Calculations on reacted SiI4 (split into Si (on W) and 4 × I (on W)) on adsorbate-free W(110) (coverage 0.88 per nm²) with r2SCAN on r2SCAN+rVV10 geometries (remark: other products may be lower) yield a work function with the adsorbate present of 4.11 eV.
With r2SCAN on r2SCAN+rVV10 geometries, we obtain for reacted MeSH (split into CH3S (on Rh) and H (on Rh)) on adsorbate-free Rh(111) (coverage 1.01 per nm²) (remark: other products may be lower) a work function with the adsorbate present of 4.26 eV.
With r2SCAN on r2SCAN+rVV10 geometries, we obtain for intact adsorbed MoCl5 on clean C54 TiSi<sub>2</sub>(001) surface (coverage 0.64 per nm²) (remark: the thin slab distorts; the surface is metastable, as it has a lower form; at best metastable, as a reacted form is lower) a work function with the adsorbate present of 5.13 eV.
With r2SCAN on r2SCAN+rVV10 geometries, we obtain for reacted W(CO)6 (split into C5O5W (on Ta) and CO (on Ta)) on bare Ta(110) (coverage 0.81 per nm²) (remark: other products may be lower) a work function with the adsorbate present of 5.06 eV.
Calculations on intact adsorbed H2S on adsorbate-free Cu(100) (coverage 0.99 per nm²) with r2SCAN on r2SCAN+rVV10 geometries yield a work function with the adsorbate present of 4.02 eV.